DFT results

formula & space group & functional & computed band gap [eV] \\
\hline
Nb2Mo3 & C2/m & WC & 0.0 \\
In$_2$Si$_2$O$_7$ & C2/m & PW91 & 2.5 \\